Computed values

HSE predicts that N(O) in bixbyite In₂O₃ (space group No. 206) (charge +2, spin 1/2, about C1 symmetry, nucleus: In with 5 O at 2.09 to 2.21 Å and 1 N at 2.32 Å, 2.32 Å from the atom with the most spin) has a ¹¹⁵In nuclear quadrupole coupling constant of 266 MHz, an EFG asymmetry parameter η of 0.31, a net unpaired spin inside the atomic Voronoi polyhedron of 0.010 electrons, a site-projected net spin of s character (PAW sphere) of -0.009 electrons, a net p-electron spin within the atom's projector augmented-wave sphere of -0.006 electrons and a d contribution to the site's PAW-sphere spin magnetisation of 0.016 electrons.